Computed values

compound & symmetry & system & theory & remark & result \\
\hline
subsurface interstitial N under the ferromagnetic Co(0001) surface & - & 2.1 N/nm², most stable site at a depth of 2.15–4.3 Å & RPBE on rescaled rev-vdW-DF2 geometries & the same calculation in rev-vdW-DF2 missed its lab check on pure metals & E_abs = E(host + N) − E(host) − [E(NH₃, gas) − 3/2 E(H₂, gas)] 1.84 eV; ΔE relative to on-surface N 1.10 eV \\
a free-standing (001) film of 6 cation layers cut from brookite (Pbca) TiO2 & - & indexed on a 9.2 × 5.4 × 5.1 Å cell, at -2% biaxial strain, bare & r2SCAN+rVV10 & not checked against measurements; the k-mesh can miss a band edge & χ (bulk CBM, two-surface average) 4.84 eV \\
Ge-alloyed polar Pca2₁ ZrO₂ with Ge on 6.25% of cation sites & - & (111) film, biaxial strain ε = -2%, one Zr₃₀Ge₂O₆₄ quasirandom cell, lowest-lying unconstrained +P to −P path found, 32 f.u. & r2SCAN+rVV10 & not checked against measurements; the path passes a structure below both polar states; its saddle is one of uniform reversal & ferroelectric switching barrier 0.4 meV per formula unit \\
a free-standing (100) film of 8 cation layers cut from rock salt (Fm-3m) MgO & - & 2×2 cell, with 4 HF taken up on each face per 35 Å² cell & r2SCAN+rVV10 & not checked against measurements; it may have no barrier to the lower form; sensitive to the arrangement of H; only metastable & cation Bader charge averaged over cation layer 7 (layer 1 at the face with the higher vacuum level) 1.67 e; cation Bader charge averaged over cation layer 8 (layer 1 at the face with the higher vacuum level) 1.69 e \\
amorphous Ta2O5 with 4.7 OH per nm² & - & reaction O-[C3H9Si]* + Hf(NMe2)4 → O-Hf(NMe2)3* + [C3H9Si]NMe2 (Hf(NMe2)4 = tetrakis(dimethylamido)hafnium) at a full inhibitor layer of (dimethylamino)trimethylsilane (bound by SiMe3(NMe2) + H* → SiC3H9* + C2H7N; 3.9 per nm²), 1.27 nm² cell, gas at 10 Pa & transition-state theory on optB88-vdW//r2SCAN+rVV10 & not checked against measurements; from a constrained structure, not a true saddle; one patch of a glass that a learned potential made; the final products' energy is unknown; the slab has a lower form; with estimated vibrations & base-10 logarithm of the per-site net rate in s⁻¹ at 150 °C, assuming no competing reactions -37.4; base-10 logarithm of the per-site net rate in s⁻¹ at 250 °C, assuming no competing reactions -31.6; base-10 logarithm of the per-site net rate in s⁻¹ at 350 °C, assuming no competing reactions -27.6 \\
second transition state in the aqueous cleavage of the Si-O bond of Si(OH)3-OB(OH)3⁻ (a cluster model of borosilicate glass) by water (helped by H3PO4) & - & 3 further explicit waters, etchant at 1 mol/L, associative path; at this point: 2 H transfers & ωB97M-V/SMD//B3LYP-D4 & - & Wiberg bond index (WBI) for the Si-O bond to the departing group 0.35; central Si atomic charge (IAO) 1.87 e; partial charge on the leaving oxygen from intrinsic atomic orbital analysis -0.74 e \\
interstitial O near the interface of HfO2/SiO2 on Si(001) & - & 1.1 Å into the amorphous SiO2 from interface 1, the upper (001) face of Si against SiO2, bonded to 2 Si at charge 0, bonded to 2 Si at charge -2 & HISS & one site in one model; the defect moves or rebonds away from this site; not converged with the cell's size; its depth differs with its charge; the same calculation in HSE06 missed its lab check & ε(0/-2) − E_VBM, Si 1.25 eV \\
ferroelectric LiTaO₃ & - & Na_Ta & r²SCAN & this charge state isn't settled & μ_Na in the PAW sphere at defect charge state q = +3 0.00 μ_B; μ_Na in the PAW sphere at defect charge state q = -1 0.00 μ_B \\
RuAl & Pm3̄m, no. 221 & unsupported 0.63-nm-thick nanosheet with (110) faces, made, 3-atomic-layer slab, ordered O adsorption on the top side at a coverage of 7.9 × 10¹⁴ atoms/cm², conduction along [11̄0] at 300 K & PBEsol on rescaled r2SCAN geometries & not checked against measurements; functionals differ widely on its moments & ballistic Landauer conductance per width 6.70 G₀/nm; conductance per unit cross-section in the ballistic limit 0.823 ×10¹⁵ S/m²; ballistic conductance per unit area normalised by its bulk value 0.600; electrical conductivity normalized to the bulk value for the same constant relaxation time 0.334; fraction of the adsorbate-free film's ballistic conductance along the same lattice direction 0.902 \\
(2,4-dimethylpentadienyl)(ethylcyclopentadienyl)ruthenium adsorbed on bare Mo(110) & - & coverage 0.89 per nm², intact & vdW-DF2 & partly dissociated, with a bond stretched by over 18% & shortest bond from adsorbate Ru to surface Mo 2.77 Å \\
one Zn atom on free-standing graphene with a 555-777 divacancy & - & relaxed adsorption geometry & r2SCAN+rVV10 & - & QTAIM charge of Zn 0.02 e; distance of closest approach between Zn and C atoms 3.53 Å \\
hydrolytic cleavage of the Si-Si bond of SiH₂(OH)-SiH₂F in liquid water (cluster model for Si) & - & microsolvated by 3 additional waters, in pure water, associative channel & LC-ωPBE-D3(BJ)/SMD//B3LYP-D4 & this method missed its lab check; the change with temperature is unreliable & log10 of the reaction rate per bond in 1/s from the Eyring equation for pure water at 80 °C -5.8; log10 of the reaction rate per bond in 1/s from the Eyring equation for pure water at 160 °C -4.0 \\